Simulation summary

* adsorbed SiHI2 on the silicon-terminated (10-12) surface of TaSi2 already bearing 7.9 CH3O per square nanometer, simulation cell of 1.53 nm² in the surface plane: rev-vdW-DF2 (remark: the surface itself rearranges; the layer rearranges into a lower form than its reference; the search may have missed a lower arrangement of the layer; may include a further rebuilding of the surface) minimum adsorbate–surface Si–Ta distance 2.73 Å, max. I-Si bond length (adsorbate) 2.70 Å, intra-adsorbate Si–H bond length 1.49 Å